## BaSr2Cl6 (barium strontium chloride) (P-6)
PBE+D4 results
heat of formation: -2.72 eV atom⁻¹

## Sc2In2Al3N7 (scandium indium aluminum nitride) (R3m)
MACE-MPA-0+D3(BJ) (machine-learned potential) results
heat of formation: -1.07 eV atom⁻¹